1. the reaction Rh(MeCp)(chd)* → Rh(MeCp)* + chd* on Rh(211) precovered with 11.2 H per nm², 1.78 nm² cell, chd: 1,3-cyclohexadiene: harmonic transition-state theory on optB88-vdW//rev-vdW-DF2 (remark: the same calculation in rev-vdW-DF2 missed its lab check on clean surfaces' barriers; an adsorbate's ring lies on the surface, and has nearly left its metal; DFT didn't follow the whole path; an earlier saddle may be higher; may be too fast, as any rise to the separated fragments isn't counted) log10 of the forward rate constant in s⁻¹ at 200 °C 3.7, log10 of the forward rate constant in s⁻¹ at 300 °C 5.2, log10 of the forward rate constant in s⁻¹ at 400 °C 6.3
2. reaction Ru(C6H6)(chd)* → Ru(cyclo[CH2CHCHCHCHCH])(C6H6)* + H* on Ru(0001) precovered with 7.5 CO per nm², 1.59 nm² cell, chd: 1,3-cyclohexadiene: harmonic transition-state theory on r2SCAN+rVV10//rev-vdW-DF2 (remark: the same calculation in rev-vdW-DF2 missed its lab check on clean surfaces' barriers; may be too fast, as any rise to the separated fragments isn't counted) log10 of the forward rate constant in s⁻¹ at 200 °C 2.0, log10 of the forward rate constant in s⁻¹ at 300 °C 4.0, log10 of the forward rate constant in s⁻¹ at 400 °C 5.4